Calculated properties

HfO2/SiO2/Si(110), Hf atom (bonded to 7 O at 2.03 to 2.51 Å; 4.1 Å into the amorphous HfO2 from the SiO2/HfO2 interface nearest the channel's upper face) in a stack
functional: DFT-HSE06
remark: one small model of the interface
ground-state intrinsic atomic orbital charge q_IAO of Hf: 1.57 e

amorphous HfO2 film on amorphous Al2O3, Hf atom (bonded to 1 H at 1.90 Å and 7 O at 2.00 to 2.73 Å; bonded to the added H; 1.1 Å into the amorphous HfO2 from the interface) at interstitial H (charge -1; 0.1 Å into the amorphous HfO2 from the interface) in a stack
functional: DFT-HSE06
remark: one small model of the interface; includes a wider rearrangement of the stack
ground-state intrinsic atomic orbital charge q_IAO of Hf: 1.46 e

monoclinic HfO2(001) on amorphous SiO2, Hf atom (bonded to 6 O at 2.07 to 2.33 Å; 2.0 Å from the defect's centre; 1.4 Å into the monoclinic HfO2 from the interface) at an O vacancy (charge 0; 1.5 Å into the monoclinic HfO2 from the interface) in a stack
functional: DFT-HSE06
remark: one small model of the interface
ground-state intrinsic atomic orbital charge q_IAO of Hf: 1.37 e

a-HfO2 on monolayer WS2, Hf atom (bonded to 7 O at 2.03 to 2.30 Å; 2.3 Å into the amorphous HfO2 from the interface) in a stack
functional: HSE06 on HSE06+D3(BJ) geometries
remark: one small model of the interface
ground-state intrinsic atomic orbital charge q_IAO of Hf: 1.57 e

amorphous HfO2 film on amorphous InGaZnO4, Hf atom (bonded to 5 O at 1.95 to 2.12 Å; 2.8 Å into the amorphous HfO2 from the interface) in a stack
functional: DFT-HSE06
remark: one small model of the interface
ground-state intrinsic atomic orbital charge q_IAO of Hf: 1.54 e

HfO2/GaN(0001), Hf atom (bonded to 7 O at 2.07 to 2.26 Å; 5.2 Å into the amorphous HfO2 from the interface at the N face (000-1) of GaN) in a stack
functional: DFT-HSE06
remark: one small model of the interface
ground-state intrinsic atomic orbital charge q_IAO of Hf: 1.59 e

amorphous La2O3 film on amorphous HfO2, Hf atom (bonded to 6 O at 2.03 to 2.21 Å; 5.7 Å into the amorphous HfO2 from the interface) in a stack
functional: DFT-HSE06
remark: one small model of the interface
ground-state intrinsic atomic orbital charge q_IAO of Hf: 1.58 e

Ga-terminated GaAs(001)/HfO2 heterostructure, Hf atom (bonded to 7 O at 2.05 to 2.38 Å and 1 H at 2.43 Å; 2.3 Å into the amorphous HfO2 from the interface) in a stack
functional: DFT-HSE06
remark: one small model of the interface
ground-state intrinsic atomic orbital charge q_IAO of Hf: 1.52 e

amorphous HfO2 film on amorphous InGaZn4O7, Hf atom (bonded to 7 O at 2.05 to 2.31 Å; 0.5 Å into the amorphous HfO2 from the interface) in a stack
functional: DFT-HSE06
remark: one small model of the interface
ground-state intrinsic atomic orbital charge q_IAO of Hf: 1.52 e

amorphous HfO2 film on amorphous InGa3Zn2O8, Hf atom (bonded to 8 O at 2.04 to 2.57 Å; 3.4 Å into the amorphous HfO2 from the interface) in a stack
functional: DFT-HSE06
remark: one small model of the interface
ground-state intrinsic atomic orbital charge q_IAO of Hf: 1.53 e